Computed values

r2SCAN+rVV10 predicts that a surface Mo atom (bonded to H, O and 10 Mo, and to Br of the adsorbate; 1.1 Å below the adsorbate-free surface's top heavy atom) beside reacted HBr (split into Br (on Mo) and H (on Mo)) on p(2×1)-O/Mo(110) (0.5 ML, threefold hollow) (areal coverage of 0.89 per square nanometer) (remark: other products may be lower) has a bond length Mo-H of 2.08 Å, a bond length Mo-O of 2.09 Å, a shortest bond length Mo-Mo of 2.67 Å, a longest bond length Mo-Mo of 3.20 Å and a bond length Mo-Br (to the adsorbate) of 2.64 Å.
DD-RSH-CAM gives a niobium dopant on an aluminum site in α-Al$_2$O$_3$ (R$\bar{3}$c, no. 167) (remark: less sure for a partly filled d or f shell; the host's gap may be too wide) a transition level above valence band (+2/+1) of 4.62 eV, a transition level below conduction band (+2/+1) of 5.36 eV, a transition level above valence band (+1/0) of 5.80 eV, a transition level below conduction band (+1/0) of 4.18 eV, a transition level above valence band (0/-1) of 7.39 eV and a transition level below conduction band (0/-1) of 2.59 eV.